{"formula": "AgAu2SrGe", "case": "(010) slab, ~9 Å thick ({100} of the parent tetragonal lattice), outermost Ge replaced by Si", "xc": "DFT (PBEsol)", "theoretical band gap [eV]": 0.0}
{"formula": "Cu4Au2Pt3(100)", "sg": "No. 12", "case": "8.0 Å thick film", "xc": "DFT (PBEsol)", "surface energy [J/m²]": 1.9}
{"formula": "Co4Ba3Ge4", "sg": "No. 217", "case": "neutral Co_Ge, 33-atom cell, chemical potentials of the pure elements", "xc": "SOGGA", "remark": "doubtful: it includes the strain energy of another functional's geometry", "formation energy [eV]": 3.0}
{"formula": "SnPtS", "sg": "No. 29", "case": "neutral Xe_i, supercell of 24 atoms", "xc": "DFT (PBEsol)", "theoretical gap between filled and empty levels [eV]": 0.000}
{"formula": "KB2SbO6", "sg": "R-3", "case": "neutral Li interstitial, 40-atom cell, from the pure elements", "xc": "SevenNet-0 (machine-learned potential)", "formation energy [eV]": -1.0}
{"formula": "SbTe5", "sg": "No. 10", "case": "In_Sb, sublattice concentration 1/4", "xc": "DFT (r2SCAN)", "substitution energy [eV]": -0.7}
{"formula": "Zn4CdMgO6", "sg": "No. 143", "case": "neutral Cd_i, supercell of 36 atoms", "xc": "DFT (r2SCAN)", "theoretical widest gap near the Fermi level [eV]": 0.920, "theoretical gap between filled and empty levels [eV]": 0.000}
{"formula": "Sn3PtS8", "sg": "P-3m1", "xc": "r2SCAN+D3(BJ)-ATM+SOC", "volume [Å³ per atom]": 22}
{"formula": "LiKO(010)", "sg": "No. 64", "case": "9.5 Å thick film", "xc": "GAM", "electron affinity [eV]": 2.4}
{"formula": "Nb4Ta5Zr(101)", "sg": "No. 123", "case": "9.7 Å thick film", "xc": "vdW-DF3-opt1", "density of states within about 0.2 eV of the Fermi level [states/eV per atom]": 1.131}
{"formula": "MnMg2IBr5", "sg": "No. 8", "xc": "DFT (LDA)", "remark": "doubtful: it includes the strain energy of another functional's geometry", "formation energy [eV per atom]": -1.4}
{"formula": "AuAgIr2Ti8", "sg": "No. 139", "xc": "MACE-MPA-0 (machine-learned potential)", "volume [Å³ per atom]": 16}
{"formula": "Mn2SbVO6(010)", "sg": "No. 14", "case": "5.4 Å thick film", "xc": "r2SCAN+rVV10", "remark": "not the ground state; doubtful: it includes the strain energy of another functional's geometry", "surface energy [J/m²]": 0.8}
{"formula": "FeKCl4(001)", "sg": "No. 14", "case": "4.9 Å thick film", "xc": "hybrid DFT (HSE06)", "net magnetic moment [μB per atom]": 0.8}
{"formula": "Ta2ZrC(100)", "sg": "No. 65", "case": "7.2 Å thick film", "xc": "SevenNet-l3i5 (machine-learned potential)", "surface energy [J/m²]": 1.4}
{"formula": "Ta2WMn", "sg": "Pmma", "xc": "hybrid DFT (HSE06)", "remark": "doubtful: it includes the strain energy of another functional's geometry", "formation energy [eV per atom]": 0.2}